Within transition-state theory on r2SCAN+rVV10, the reaction Hf-O + NH3 → Hf-NH2 + H-O of one molecule with one Hf-O bond in amorphous HfAl2O5 (at one 3.89 Å bond picked for a low transition state, with the attacked Hf bonded to 6 O, and the leaving O to 1 Al and 2 Hf at angles of 64°, 67° and 134° to the bond) (remark: not checked against measurements; a learned potential made the glass; other bonds change too; the attacked bond doesn't fully break; a higher saddle may lie on the way; no tunnelling or back reaction) is found to have a log10 of the frequency factor in s⁻¹ at 25 °C, zero-point term included of 15.0, a log10 of the frequency factor in s⁻¹ at 400 °C, zero-point term included of 13.9 and a log10 of the frequency factor in s⁻¹ at 900 °C, zero-point term included of 13.5.

The reaction Zr-O + H2S → Zr-SH + H-O of one molecule with one Zr-O bond in amorphous ZrO2 (at one 2.23 Å bond picked for a low transition state, with the attacked Zr bonded to 6 O, and the leaving O to 4 Zr at angles of 96°, 100° and 121° to the bond) was studied in transition-state theory on r2SCAN+rVV10 (remark: not checked against measurements; a learned potential made the glass; other bonds change too; includes the molecule's move from another atom, where it may react more easily; the attacked bond doesn't fully break; no tunnelling or back reaction), where its log10 of the frequency factor in s⁻¹ at 25 °C, zero-point term included equals 14.4, its log10 of the frequency factor in s⁻¹ at 400 °C, zero-point term included equals 13.6 and its log10 of the frequency factor in s⁻¹ at 900 °C, zero-point term included equals 13.4.

Within transition-state theory on r2SCAN+rVV10, the reaction Si-O + CH3OH → Si-OCH3 + H-O of one molecule with one Si-O bond in organosilicate glass (SiCOH) with 25% of the bridging O atoms replaced by CH2 (Si32C16O48H32 supercell) (for one representative 1.62 Å Si–O bond, attacked Si coordinated by 4 O, leaving O by 2 Si, Si–O–Si angle 128°) (remark: not checked against measurements; the glass is a bond-switching model; rough, as the saddle's unstable mode wasn't resolved; no tunnelling or back reaction) is found to have a log10 of the frequency factor in s⁻¹ at 25 °C, zero-point term included of 11.1, a log10(k/s⁻¹) at 400 °C, with the molecule already next to the bond of -6.0, a log10(r/s⁻¹) for the per-bond rate r at 400 °C and an equilibrium gas pressure of 1 bar of -9.9, a log10 of the frequency factor in s⁻¹ at 400 °C, zero-point term included of 11.0, a log10(k/s⁻¹) at 900 °C, with the molecule already next to the bond of 1.2 and a log10(r/s⁻¹) for the per-bond rate r at 900 °C and an equilibrium gas pressure of 1 bar of -4.1.

Within transition-state theory on r2SCAN+rVV10, the reaction Si-O + CH3OH → Si-OCH3 + H-O of one molecule with one Si-O bond in methylated silica glass (SiCOH) with three Si atoms per methyl group (simulation cell Si30C10O55H30) (for one representative 1.62 Å Si–O bond, attacked Si coordinated by 4 O, leaving O by 2 Si, Si–O–Si angle 136°) (remark: not checked against measurements; the glass is a bond-switching model; the highest of 2 saddles; no tunnelling or back reaction) is found to have a log10 of the frequency factor in s⁻¹ at 25 °C, zero-point term included of 13.8, a log10(k/s⁻¹) at 400 °C, with the molecule already next to the bond of 1.3, a log10(r/s⁻¹) for the per-bond rate r at 400 °C and an equilibrium gas pressure of 1 bar of -7.6, a log10 of the frequency factor in s⁻¹ at 400 °C, zero-point term included of 12.7, a log10(k/s⁻¹) at 900 °C, with the molecule already next to the bond of 5.8 and a log10(r/s⁻¹) for the per-bond rate r at 900 °C and an equilibrium gas pressure of 1 bar of -2.7.